1. Ca2Ir2Ni [Immm]: LDA bulk modulus 121 GPa
2. (110) Cr₃Pd₂ surface [I4/mmm, No. 139], 7.8 Å thick film: r2SCAN mean distance to the nearest neighbour 2.353 Å, distance between the film's outermost nuclei 5.962 Å, shortest distance between two atoms 2.200 Å
3. Ba₄Hf₃S₁₀ [I4/mmm, No. 139], In_Hf defect (site 2 of 2), on 1 of 6 sublattice sites: r2SCAN substitution energy 4.8 eV
4. (100) LaPtPdAl₂ surface [P4/nmm, No. 129], 4.4 Å thick film: PET-MAD-S 1.6 (machine-learned potential) surface energy 1.3 J/m²
5. RbGaH₂ [Pnma, No. 62], In_Ga defect, on 1 of 16 sublattice sites: HSE06 calculated widest gap near the Fermi level 2.021 eV, calculated gap between filled and empty levels 2.021 eV
6. β-TaNO: r2SCAN calculated band gap 2.3 eV; vs experiment: band gap = 2.5 eV (approximate value)
7. ordered PdSi₀.₅Ge₂.₅P₂ [P1, No. 1]: PET-MAD-S 1.6 (machine-learned potential) formation energy -0.2 eV per atom
8. Nb₅Sn [Cmmm, No. 65]: HSE03 calculated band gap 0.0 eV
9. HfTaAg [P4/nmm], (100) surface, 13.5 Å film: HSE06 calculated band gap 0.0 eV
10. MgZrAg [P4/nmm], (110) surface, 11.6 Å film: r2SCAN mean distance to the nearest neighbour 2.845 Å, distance between the film's outermost nuclei 9.700 Å, shortest distance between two atoms 2.768 Å
11. Au₂SnBi [Pmmn, No. 59]: vdW-DF3-opt1 (remark: doubtful: it includes the strain energy of another functional's geometry) formation energy -0.1 eV per atom
12. ordered W₀.₅Mo₀.₅GeSi [P4/mmm, No. 123], neutral Si_Mo defect, 24 atoms per supercell, pure elements as reference: r2SCAN+SOC formation energy 5.2 eV
13. Hf₃V₂Se₉Te [P3m1, No. 156], neutral Oᵢ defect, calculated in a cell of 45 atoms: HSE06+D3(BJ) net spin moment of the cell 8.875 μB, largest spin moment on one atom 1.925 μB
14. 6H-zinc monosulfide, Cr_Zn defect (site 3 of 3), on 1 of 18 sublattice sites: r2SCAN+rVV10 net spin moment of the cell 4 μB, largest spin moment on one atom 3.450 μB
15. chalcopyrite silver aluminum ditelluride, Mo_Ag defect, on 1 of 8 sublattice sites: r2SCAN+D3(BJ) net spin moment of the cell 5 μB, largest spin moment on one atom 3.515 μB
16. VNi₂Ga [Fm3̄m, No. 225]: PET-OMat-S (machine-learned potential) formation energy -0.3 eV per atom
17. Y₄ZnAl₃ [P4/mmm, No. 123], Hf_Y defect (next to 4 Al and 4 Zn), x_Hf = 25%: LDA density of states within about 0.4 eV of the Fermi level 0.534 states/eV per atom
18. NaO [Cmce], neutral Na vacancy, 32-atom cell: DD-PBE0 calculated widest gap near the Fermi level 4.332 eV, calculated gap between filled and empty levels 1.713 eV, net spin moment of the cell 1 μB, largest spin moment on one atom 0.231 μB
19. CsLi₂YBr₆ [P1, No. 1], Cd_Li defect (site 2 of 2), on 1 of 6 sublattice sites: LDA (remark: doubtful: it includes the strain energy of another functional's geometry) substitution energy 3.4 eV
20. Cu₄BiP₁₀ [R3m, No. 160], Sn_Bi defect, on 1 of 4 sublattice sites: SOGGA (remark: doubtful: it includes the strain energy of another functional's geometry) substitution energy -0.7 eV
21. infinite-layer LaNiO₂: PBEsol+DMFT largest lasting moment of a d shell in the paramagnet 0.816 μB, largest instantaneous moment of a d shell 1.083 μB
22. ordered AgGa₀.₅Al₀.₅O₂ [I4̄, No. 82]: LDA calculated widest gap near the Fermi level 0.342 eV, calculated gap between filled and empty levels 0.342 eV
23. Mg₂Cu₃Zn [P6₃/mmc, No. 194], neutral Mg_Zn defect, calculated in a cell of 36 atoms: r2SCAN mean outward shift of the defect site's first shell of neighbours 0.055 Å, largest shift of a host atom 0.057 Å
24. (101̄0) Sr₃AuIn₃Ge₂ surface [P6̄2m, No. 189], 19.6 Å thick film: r2SCAN mean distance to the nearest neighbour 2.985 Å, distance between the film's outermost nuclei 18.58 Å, shortest distance between two atoms 2.785 Å